First-principles data

Within the RPA on formation and cohesion (on PBEsol's orbitals), RhSi4Zr4 (C2/m, #12) is found to have a RPA cohesive energy of 6.19 eV atom⁻¹.
Within the RPA on formation and cohesion (on PBEsol's orbitals), Al2CoY (Cmcm, #63) is found to have a RPA cohesive energy of 4.21 eV atom⁻¹.
Within the RPA on formation and cohesion (on PBEsol's orbitals), ZrTiAs2 (P63mc) is found to have a RPA cohesive energy of 5.12 eV atom⁻¹.
Within the RPA on formation and cohesion (on PBEsol's orbitals), Be5Rh (F-43m, #216) is found to have a RPA cohesive energy of 3.94 eV atom⁻¹ and an energy of formation from the elements within the RPA of -0.38 eV atom⁻¹.
LiNSr (P42/mmc, #131) was studied in the RPA on formation and cohesion (on PBEsol's orbitals), where its RPA cohesive energy equals 3.16 eV atom⁻¹ and its energy of formation from the elements within the RPA equals -0.56 eV atom⁻¹.
BiInS2 (P21/m, #11) was studied in the RPA on formation and cohesion (on PBEsol's orbitals), where its RPA cohesive energy equals 3.06 eV atom⁻¹ and its energy of formation from the elements within the RPA equals -0.50 eV atom⁻¹.
Mn5Si3-type pentatitanium trisilicide was studied in the RPA on formation and cohesion (on PBEsol's orbitals), where its RPA cohesive energy equals 5.10 eV atom⁻¹.
Li2AgSn2 (I41/amd) was studied in the RPA on formation and cohesion (on PBEsol's orbitals), where its RPA cohesive energy equals 2.69 eV atom⁻¹.